Simulation summary

Crystal & Symmetry & System & Method & Work function [eV] \\
\hline
MoW5 & Cmmm, No. 65 & (010)-oriented surface, 9.0 Å film & LDA & 5.2 \\
Ta2HfSi6 & C222, No. 21 & (001)-oriented surface, 19.9 Å film & r2SCAN & 4.1 \\